{"compound": "a C dangling bond (backed by three Si) with added O near the interface of SiO2 on the polar faces of 4H-SiC", "system": "0.9 Å into the 4H-SiC from interface 2, the C face, (000-1), of 4H-SiC against SiO2", "method": "DFT-r2SCAN", "remark": "one site in one model; a lower structure may be missing; the passivant also bonds to other atoms; the same calculation in HSE06 missed its lab check", "0/-1 CTL referenced to the 4H-SiC VBM [eV]": 1.54}